Simulation summary

vacancy-compensated Gd-doped Pca2₁ HfO$_{2}$, Gd on 6.25% of cation sites and vacancies on 1.56% of O sites, (111) film at +1% biaxial strain, one quasi-random Hf30Gd2O63 cell, uniform polarization reversal with oxygen crossing the cation planes, through Pbcm / LDA (remark: the same calculation in r2SCAN+rVV10 missed its lab check; real films switch at far lower fields) / forward-switching intrinsic E$_{c}$, from the steepest gradient of the energy–polarization path 20.4 MV/cm / intrinsic coercive field for backward switching, from the steepest slope of the energy path 19.6 MV/cm
calcium- and germanium-codoped wurtzite AlN, with 16.7% and 16.7% of cation sites occupied, respectively, stress-free, one quasi-random Al32Ca8Ge8N48 cell, uniform polarization reversal through the layered hexagonal structure / r2SCAN (remark: the same calculation in r2SCAN+rVV10 missed its lab check; real films switch at far lower fields) / forward-switching intrinsic E$_{c}$, from the steepest gradient of the energy–polarization path 37.8 MV/cm / intrinsic coercive field for backward switching, from the steepest slope of the energy path 36.7 MV/cm
vacancy-compensated Sc-doped Pca2₁ HfO$_{2}$, Sc on 6.25% of cation sites and vacancies on 1.56% of O sites, (111) film at -2% biaxial strain, one quasi-random Hf30Sc2O63 cell, uniform polarization reversal with oxygen crossing the cation planes, through Pbcm / r2SCAN (remark: the same calculation in r2SCAN+rVV10 missed its lab check; real films switch at far lower fields) / forward-switching intrinsic E$_{c}$, from the steepest gradient of the energy–polarization path 19.7 MV/cm / intrinsic coercive field for backward switching, from the steepest slope of the energy path 20.8 MV/cm
polar orthorhombic (Pca21) ZrO$_{2}$ with Al on 6.25% of the cation sites and Ta on 6.25% of the cation sites, (001) film at 0% biaxial strain, one quasi-random Zr28Al2Ta2O64 cell, uniform polarization reversal through the tetragonal structure / PBEsol (remark: the same calculation in r2SCAN+rVV10 missed its lab check; real films switch at far lower fields) / forward-switching intrinsic E$_{c}$, from the steepest gradient of the energy–polarization path 7.5 MV/cm / intrinsic coercive field for backward switching, from the steepest slope of the energy path 8.1 MV/cm
germanium-doped wurtzite Zn$_{0.67}$Mg$_{0.33}$O (4.17% of the cation sites) with 4.17% compensating cation vacancies, stress-free, one quasi-random Zn28Mg16Ge2O48 cell, uniform polarization reversal through the layered hexagonal structure / LDA (remark: the same calculation in r2SCAN+rVV10 missed its lab check; real films switch at far lower fields) / forward-switching intrinsic E$_{c}$, from the steepest gradient of the energy–polarization path 7.2 MV/cm / intrinsic coercive field for backward switching, from the steepest slope of the energy path 7.7 MV/cm
hafnium-doped wurtzite AlN (6.25% of the cation sites) with 2.08% compensating cation vacancies, (0001) film at +1% biaxial strain, one quasi-random Al44Hf3N48 cell, uniform polarization reversal through the layered hexagonal structure / r²SCAN+rVV10 (remark: this method missed its lab check; real films switch at far lower fields) / forward-switching intrinsic E$_{c}$, from the steepest gradient of the energy–polarization path 25.7 MV/cm / intrinsic coercive field for backward switching, from the steepest slope of the energy path 25.8 MV/cm
beryllium- and titanium-codoped wurtzite GaN, with 4.17% and 4.17% of cation sites occupied, respectively, stress-free, one quasi-random Ga44Be2Ti2N48 cell, uniform polarization reversal through the layered hexagonal structure / r2SCAN (remark: the same calculation in r2SCAN+rVV10 missed its lab check; real films switch at far lower fields) / forward-switching intrinsic E$_{c}$, from the steepest gradient of the energy–polarization path 34.3 MV/cm / intrinsic coercive field for backward switching, from the steepest slope of the energy path 33.7 MV/cm
zinc- and germanium-codoped wurtzite GaN, with 25% and 25% of cation sites occupied, respectively, stress-free, one quasi-random Ga24Zn12Ge12N48 cell, uniform polarization reversal through the layered hexagonal structure / LDA (remark: the same calculation in r2SCAN+rVV10 missed its lab check; real films switch at far lower fields) / forward-switching intrinsic E$_{c}$, from the steepest gradient of the energy–polarization path 40.5 MV/cm / intrinsic coercive field for backward switching, from the steepest slope of the energy path 38.7 MV/cm
polar orthorhombic (Pca21) HfO2 with Ca on 6.25% of the cation sites and compensating vacancies on 3.12% of the O sites, (001) film at 0% biaxial strain, one quasi-random Hf30Ca2O62 cell, uniform polarization reversal with oxygen crossing the cation planes, through Pbcm / PBEsol (remark: the same calculation in r2SCAN+rVV10 missed its lab check; real films switch at far lower fields) / forward-switching intrinsic E$_{c}$, from the steepest gradient of the energy–polarization path 19.5 MV/cm / intrinsic coercive field for backward switching, from the steepest slope of the energy path 19.5 MV/cm
polar orthorhombic (Pca21) HfO$_{2}$ with Ba on 3.12% of the cation sites and W on 3.12% of the cation sites, stress-free, one quasi-random Hf30BaWO64 cell, uniform polarization reversal through the tetragonal structure / PBEsol (remark: the same calculation in r2SCAN+rVV10 missed its lab check; the tetragonal structure is distorted; real films switch at far lower fields) / forward-switching intrinsic E$_{c}$, from the steepest gradient of the energy–polarization path 11.4 MV/cm / intrinsic coercive field for backward switching, from the steepest slope of the energy path 14.6 MV/cm
calcium- and titanium-codoped wurtzite AlN, with 8.33% and 8.33% of cation sites occupied, respectively, (0001) film at +1% biaxial strain, one quasi-random Al40Ca4Ti4N48 cell, uniform polarization reversal through the layered hexagonal structure / r²SCAN+rVV10 (remark: this method missed its lab check; real films switch at far lower fields) / forward-switching intrinsic E$_{c}$, from the steepest gradient of the energy–polarization path 28.2 MV/cm / intrinsic coercive field for backward switching, from the steepest slope of the energy path 27.1 MV/cm
polar orthorhombic (Pca21) HfO$_{2}$ with La on 6.25% of the cation sites and V on 6.25% of the cation sites, stress-free, one quasi-random Hf28La2V2O64 cell, uniform polarization reversal with oxygen crossing the cation planes, through Pbcm / r²SCAN+rVV10 (remark: this method missed its lab check; real films switch at far lower fields) / forward-switching intrinsic E$_{c}$, from the steepest gradient of the energy–polarization path 14.4 MV/cm / intrinsic coercive field for backward switching, from the steepest slope of the energy path 10.0 MV/cm
w-ZnO:Cd with Cd at 8.33% of cation sites, (0001) film at -2% biaxial strain, one quasi-random Zn44Cd4O48 cell, uniform polarization reversal through the layered hexagonal structure / LDA (remark: the same calculation in r2SCAN+rVV10 missed its lab check; real films switch at far lower fields) / forward-switching intrinsic E$_{c}$, from the steepest gradient of the energy–polarization path 44.6 MV/cm / intrinsic coercive field for backward switching, from the steepest slope of the energy path 43.2 MV/cm
lithium- and titanium-codoped wurtzite GaN, with 12.5% and 25% of cation sites occupied, respectively, stress-free, one quasi-random Ga30Ti12Li6N48 cell, uniform polarization reversal through the layered hexagonal structure / r²SCAN+rVV10 (remark: this method missed its lab check; real films switch at far lower fields) / forward-switching intrinsic E$_{c}$, from the steepest gradient of the energy–polarization path 15.7 MV/cm / intrinsic coercive field for backward switching, from the steepest slope of the energy path 18.1 MV/cm
wurtzite ZnO with Ca on 16.7% of the cation sites, stress-free, one quasi-random Zn40Ca8O48 cell, uniform polarization reversal through the layered hexagonal structure / r²SCAN+rVV10 (remark: this method missed its lab check; real films switch at far lower fields) / forward-switching intrinsic E$_{c}$, from the steepest gradient of the energy–polarization path 13.1 MV/cm / intrinsic coercive field for backward switching, from the steepest slope of the energy path 13.3 MV/cm
calcium- and silicon-codoped wurtzite Al$_{0.67}$Sc$_{0.33}$N, with 8.33% and 8.33% of cation sites occupied, respectively, stress-free, one quasi-random Al24Sc16Si4Ca4N48 cell, uniform polarization reversal through the layered hexagonal structure / PBEsol (remark: the same calculation in r2SCAN+rVV10 missed its lab check; real films switch at far lower fields) / forward-switching intrinsic E$_{c}$, from the steepest gradient of the energy–polarization path 11.2 MV/cm / intrinsic coercive field for backward switching, from the steepest slope of the energy path 10.2 MV/cm